Simulation summary

formula  symmetry  case  functional  remark  result
InAlP₂  P4̄m2  Pd incorporated on the In sublattice  r2SCAN with HSE06 band edges  -  E_ZPL (electron capture, initial charge 0) 1.29 eV; d_FC (electron capture, initial charge state 0) 0.19 eV; average phonon energy for electron capture in charge state 0 36 meV; lower bound to the Huang-Rhys S factor for electron capture at a centre in charge state 0 5.4; classical nonradiative multiphonon (NMP) barrier for electron capture in charge state 0 1.55 eV; FWHM at 300 K of the luminescence from electron capture by a centre of charge 0 0.25 eV
SiHI₂ adsorbate on Si-terminated NbSi₂(101̄2) bearing 9.1 Cl atoms nm⁻²  -  1.53 nm² cell  rev-vdW-DF2  the surface itself rearranges; the layer rearranges into a higher form than its reference, and a lower one may exist; the layer has a lower arrangement that the search missed; the search may have missed a lower arrangement of the layer; may include a further rebuilding of the surface  net charge of the adsorbed species by Bader analysis 0.01 e; ΔΦ (after minus before adsorption) 0.19 eV; ω_max of the adsorbate (harmonic) 2153 cm^-1
dissociation of adsorbed N₂O into NO* and N* on Ru(0001) carrying 0.6 p-cymene per nm²  -  1.59 nm² cell, cymene: p-cymene  optB88-vdW//rev-vdW-DF2  the same calculation in rev-vdW-DF2 missed its lab check on clean surfaces' barriers; the clean surface's value is doubtful; the clean surface's cell may differ in width  E_TS(covered) − E_TS(clean), both relative to the gas phase -0.08 eV
GaF₃(011̄2) (5-fold-coordinated site)  -  ligand transfer F* + AlH(CH3)2 → H* + AlF(CH3)2, which hands H to a top Ga atom (originally bonded to 5 F), 2.01 nm² cell  r2SCAN+rVV10  -  length of the H–Ga bond formed in the reaction, in the product geometry 1.60 angstrom
Mo(110) with no preadsorbed species  -  band of the bend of CH bonded to two C and two Mo (mixed with the C-C stretch of CH bonded to two C and two Mo; the highest in wavenumber of 5 such; one mode per cell) at the reacting site after the step C5H5* → C5H4* + H* (earlier: Cp is adsorbed alone), 1.1 nm² cell  r2SCAN+rVV10  such values missed their lab check in r2SCAN+rVV10; the product may have lower forms  ν̃_harm 1124 cm^-1; harmonic band position after H → D exchange 907 cm^-1
silanol-terminated SiO₂ (α-cristobalite, (101) face) with 4.9 single ≡Si–OH sites per nm²  -  W atom (in C2H5Cl3W; bonded to C and 3 Cl, and to O of the surface) of the adsorbed product of the step O-WCl4* + BEt3 → O-WEtCl3* + BEt2Cl (earlier: WCl5 binds at O-H and loses Cl as HCl), coverage 0.61 per nm²  PBEsol ΔSCF on r2SCAN+rVV10 geometries  not checked against measurements; the product may have lower forms; about the mean of a spin-split line; less sure for a transition metal in a compound  W 4f7/2 chemical shift referenced to the tungsten atom bonded to 6 F in the free WF₆ molecule -4.90 eV
Al  Fm3̄m  Sb_Al at the 60° 1/2⟨110⟩ dislocation, Burgers vector 1/2⟨110⟩, line along ⟨110⟩, glide plane (111), one defect per 8.5 Å of line  r2SCAN on PBEsol geometries  this method missed its lab check  segregation energy to the dislocation, sign chosen so that positive means attraction 0.57 eV
cubic BAs  F-43m  C on As's site next to Si on B's site, charge 0, C3v symmetry, atom: the defect's C, with 3 B and 1 Si as neighbours  DFT-r2SCAN  -  ω_E (stiffest axis, all other atoms clamped) 709 cm^-1; second-highest vibrational wavenumber from the single-atom partial Hessian (all other atoms frozen) 627 cm^-1; lowest principal Einstein frequency of the atom with the rest of the lattice held fixed 627 cm^-1
an extra C atom in amorphous Ti42Si8N50  -  mean over cells, without zero-point energy  RPBE on rescaled r2SCAN geometries  not checked against measurements; a most stable site has a host atom moved to another place, and a lower one may have been missed; a learned potential made the glass  heat of solution per atom at the most favorable site, relative to diamond -0.40 eV
the reaction Rh(CH2CHCHCH2)(Cp)* + O* → Rh(Cp)* + CH2CHCHCH2O* on Rh(211) precovered with 7.9 O per nm²  -  1.78 nm² cell  harmonic transition-state theory on r2SCAN+rVV10//rev-vdW-DF2  the same calculation in rev-vdW-DF2 missed its lab check on clean surfaces' barriers; the layer rearranges into a higher form than its reference, and a lower one may exist; the slab's lower magnetic state isn't used; may be too fast, as any rise to the separated fragments isn't counted  log10 of the forward rate constant in s⁻¹ at 200 °C, per site at unit coverages -8.7; log10 of the forward rate constant in s⁻¹ at 300 °C, per site at unit coverages -4.7; log10 of the forward rate constant in s⁻¹ at 400 °C, per site at unit coverages -1.8
NiSi  Pnma  Be incorporated on the Si sublattice  RPBE on r2SCAN geometries  not checked against measurements  Be impurity formation energy, referenced to bulk Be and bulk Si 0.35 eV
TiN  Fm3̄m  diffusion of interstitial Os  DFT-r2SCAN  not checked against measurements  migration energy for three-dimensional diffusion 0.89 eV; transition-state solution energy of Os, highest saddle, vs. elemental bulk Os 11.94 eV
Zn2SnO4 (P4122) with Mo on 6.25% of the Zn sites (1.5×10²¹ cm⁻³)  -  periodic array of neutral dopants, site beside 6 O, at the undoped r2SCAN lattice, no spin-orbit coupling  HSE06 on r2SCAN geometries  this method missed its lab check  theoretical energy gap change of the dopant-free host with an equal number of excess electrons in a homogeneous neutralizing background -0.165 eV; increase in the optical gap ΔE_g,opt (undoped host, equal electron density in jellium) 1.274 eV; electron optical effective mass (undoped host, same electron concentration, jellium background) 0.440 m₀; intraband plasma frequency of the pure host at equal electron doping with a homogeneous neutralizing background 2.20 eV
O vacancy in the vicinity of the a-Al₂O₃/a-HfO₂ interface  -  1.9 Å into the amorphous Al2O3 from interface 1, at a site bonded to 3 Al  DFT-HSE06  one site in one model  total spin moment in charge state +2 0.00 Bohr magnetons; d(Al–Al), shortest across the vacancy in the +2 charge state 3.42 angstrom
single interstitial Au atom in a-HfO₂  -  charge 0, mean over cells' lowest sites  PBEsol on r2SCAN geometries  not checked against measurements; a learned potential made the glass; this method may prefer other sites  incorporation energy with respect to bulk Au 2.69 eV; E_sol (ref. free Au atom) -1.04 eV
amorphous Ga-Zn oxide (Ga:Zn = 1:1)  -  O atom (neighbours Ga at 1.80 Å (which has 4 O), Zn at 1.95 Å (4 O), Zn at 1.98 Å (4 O); 3.4 Å from the defect) at an O vacancy (charge 0; the missing O was bonded to 2 Ga and 1 Zn; nearest metals Ga at 1.5 Å, Ga at 1.7 Å, Zn at 2.5 Å, Ga at 3.5 Å and Ga at 3.8 Å)  DFT-r2SCAN  such values missed their lab check; a learned potential made the glass  ¹⁷O C_Q -5.35 MHz; EFG asymmetry parameter η 0.58
a Si vacancy near the interface of HfO2 on Si(001)  -  8.5 Å into the Si from interface 2, the lower (001) face of Si against HfO2, at a site bonded to 4 Si  DFT-HSE06  one site in one model; a nearby site is lower; a lower state of another sort isn't counted; this method missed its lab check  disproportionation energy U_eff for 2 D^q → D^(q+1) + D^(q−1), q = +1 0.35 eV; disproportionation energy U_eff for 2 D^q → D^(q+1) + D^(q−1), q = 0 0.66 eV; disproportionation energy U_eff for 2 D^q → D^(q+1) + D^(q−1), q = -1 0.29 eV
solid Fe(C5H4Br)(C5H5) (C5H4Br has SMILES Brc1ccc[cH-]1)  -  molecular crystal, space group P21/c, 8 formula units per primitive cell  rev-vdW-DF2  -  density 2.009 g/cc; unique-axis cell parameter 11.576 angstrom
otherwise clean GaN(101̄0) surface  -  reaction H* + H* → H2(g) (recombinative desorption) at two bonded surface atoms (Sc-H and N-H), 1.32 nm² cell  rev-vdW-DF2//r2SCAN+rVV10  r2SCAN+rVV10 missed its lab check on barriers  ΔE‡ 0.75 eV; reverse reaction barrier relative to the adsorbed product state 0.34 eV; ΔE‡_overall, largest rise from any state to a subsequent one, desorption step included 0.75 eV
ZrC  Fm-3m  interstitial Ta  optB86b-vdW on r2SCAN geometries  not checked against measurements  heat of solution of Ta from bulk tantalum 8.54 eV
h-BN  -  N-on-B antisite complexed with Mg incorporated on the B sublattice, at the measured lattice, charge +2, spin 1/2, about C1 symmetry, nucleus: B with 3 N at 1.43 to 1.44 Å, 1.43 Å from the atom with the most spin  PBEsol on HSE06 geometries  -  a_iso(¹¹B) -12.6 MHz; axial part b of the boron-11 hyperfine tensor (where A∥ = a + 2b) 3.01 MHz; nuclear quadrupole coupling constant of ¹¹B 3.48 MHz; spin-up minus spin-down electron count in the atom's Voronoi cell 0.003 electrons
decomposition of HCl* to Cl* and H* on the (011) surface of PtSi indexed with b < a < c, Si-terminated and precovered with 10.1 F per nm²  -  1.58 nm² cell  harmonic transition-state theory on optB88-vdW//rev-vdW-DF2  the same calculation in rev-vdW-DF2 missed its lab check on clean surfaces' barriers; the surface itself rearranges; the layer rearranges into a lower form than its reference; an adsorbed state may be short-lived; the layer has a lower arrangement that the search missed; the barrier may be far too high, as the path may not begin at the reactant's lowest pose; counts from the reactant's rearranged layer; the top may be too high, as its layer is in a higher form than the reactant's; may include a further rebuilding of the surface; the saddle is mainly another motion than the bond's breaking  log₁₀ of the forward rate constant k_f (s⁻¹) at 200 °C 5.4; log₁₀ of the forward rate constant k_f (s⁻¹) at 300 °C 6.3; log₁₀ of the forward rate constant k_f (s⁻¹) at 400 °C 7.0
amorphous phase of In-Ga-Zn-O with 1:3:2 cation stoichiometry  -  O atom (bonded to 2 Ga and 1 Zn; 2.92 Å from the defect) at interstitial H (charge +1; as a hydroxyl; nearest metals Ga at 2.4 Å, Zn at 2.6 Å, Ga at 2.7 Å, Ga at 2.9 Å and Zn at 3.0 Å)  DFT-r2SCAN  not checked against measurements; a learned potential made the glass; without the cell's charged background, about 0.2 eV higher per unit of positive charge; with the core hole its sign may differ  O 1s BE shift (initial state only) vs. mean O BE of the defect-free film 0.00 eV; initial-state contribution to the O 1s binding energy shift, referenced to the same atom with no defect present 0.02 eV
InP  -  diffusion of the Fe_{In}-Vac_{In} complex, path: the lowest for long-range travel, charge -3  DFT-r2SCAN  a rival form or path lies close; this method missed its lab check  ΔP_min, lowest principal value of the transition-state elastic dipole tensor less the orientational average of the ground-state one (P > 0 for expansion) -2.9 eV; second-largest eigenvalue of the migration dipole tensor P_sad − ⟨P_gs⟩, ground state averaged over its orientations, positive sign for dilation -1.0 eV; largest principal value of the saddle-point elastic dipole tensor relative to the orientationally averaged ground-state dipole tensor (positive for lattice expansion) 4.1 eV